formula, space group, case, method, remark, result
h-BN, P63/mmc, "interstitial Fe, with the pure elements as reservoirs", HSE06, a lower state may be missing; a hybrid suits this metal reservoir poorly; not checked against measurements, midgap formation energy 3.09 eV; stable charge state q at midgap E_F 1 e; defect formation energy at the valence band maximum (q = +2) -0.60 eV; defect formation energy at the valence band maximum (q = +1) 0.33 eV; defect formation energy at the valence band maximum (q = 0) 3.70 eV
perovskite SrTiO3 with 4 Sr replaced by La and 4 Ti by Ga in a supercell of 8 formula units, -, "one quasirandom arrangement, vanishing stress tensor, sp. gr. P1, pseudocubic directions labeled so that a ≤ b ≤ c", LDA, "the same calculation in r2SCAN+rVV10 missed its lab check; the cell is polar, so this may be a frozen ferroelectric's response; omits the quantum motion that keeps real SrTiO3 non-polar", soft-mode wavenumber along a 136 cm^-1; soft-mode frequency along the b axis 229 cm^-1; frequency of the soft mode polarized along c 136 cm^-1; relative weight of the soft mode in the phonon part of the permittivity (E ∥ a) 0.11; soft-mode share of the b-axis lattice permittivity 0.15; soft-mode share of the c-axis lattice permittivity 0.24
amorphous SiBCN with 8% H (modelled as Si28B24N54C8H10), -, "one CH4 molecule, at one cell's bottleneck, in a ring of 4 Si, 3 B and 7 N atoms, centred 1.54 Å from the nearest atom of the undisturbed glass, closest contact H to B 1.56 Å, at the transition state", r2SCAN+rVV10, "the glass is a bond-switching model; for the intact gas, which may also react with the glass", 7th highest guest harmonic frequency in the frozen-host approximation 1410 cm^-1; 8th highest guest harmonic frequency in the frozen-host approximation 1340 cm^-1; 9th highest guest harmonic frequency in the frozen-host approximation 1280 cm^-1; 10th highest guest harmonic frequency in the frozen-host approximation 890 cm^-1; 11th highest guest harmonic frequency in the frozen-host approximation 680 cm^-1; 12th highest guest harmonic frequency in the frozen-host approximation 600 cm^-1
monoclinic HfO2(010) between Mo(110) electrodes, -, O atom (bonded to 4 Hf at 2.12 to 2.40 Å; 4.1 Å into the monoclinic HfO2(010) from the electrode's outer plane) in a stack, LAK ΔSCF on r2SCAN geometries, atoms' shifts narrowly missed their lab check; one small model of the interface; the shift's zero is unsure by a few tenths of an eV, "E_B − ⟨E_B⟩ for O 1s (average taken in monoclinic HfO2(010), 3–5.5 Å from the metal) -0.06 eV"
antipolar Pbca HfO2 (201) slab in vacuum (5 cation layers), -, "bare slab, Miller indices for a 10.0 × 5.2 × 5.0 Å cell", r2SCAN+rVV10, not checked against measurements; it may have no barrier to the lower form; only metastable, in-plane surface stress τ in the direction of the 5.21 Å cell vector (positive in tension) -0.83 N/m; in-plane surface stress normal to the 5.21 Å lattice vector (positive = tensile) 6.11 N/m; abs. shear surface stress (along the 5.21 Å cell axis) 0.08 N/m
antipolar orthorhombic (Pbca) Hf0.5Zr0.5O2 with Mg on 3.12% of the cation sites and compensating vacancies on 1.56% of the O sites, -, "clamped to the polar phase's (111) plane at +3% biaxial strain, in its own lowest orientation, one quasi-random Zr16Hf15MgO63 cell", PBEsol, not checked against measurements, ΔE vs. polar Pca21 film 6.8 meV per formula unit
"free-standing α-Ga2O3(0001) slab (corundum, R-3c) with 6 cation layers", -, "1 adsorbed H2O per face per 22 Å² surface unit cell, indices based on a 5.0 × 5.0 × 13.4 Å unit cell", one-shot HSE06 on r2SCAN+rVV10 orbitals and geometries, not checked against measurements; sensitive to the arrangement of H; the k-mesh can miss a band edge, ionization energy averaged over both surfaces 8.68 eV; electron affinity E_vac − E_C (avg. of both sides) 3.88 eV; computed VBM–CBM gap (counting any surface states) 4.80 eV
ordered Hf0.5Zr0.5O2, Pc, "Va_Zr–Va_O center, polar orthorhombic phase, Hf and Zr in alternate (001) planes, charge -3, spin 1/2, on the O site with 1 Hf and 2 Zr at a mean 2.11 Å, about C1 symmetry, nucleus: Hf with 7 O at 2.03 to 2.28 Å, 3.5 Å from the atom with the most spin", r2SCAN on HSE06 geometries, -, integrated spin magnetization in the atom's Voronoi volume 0.010 electrons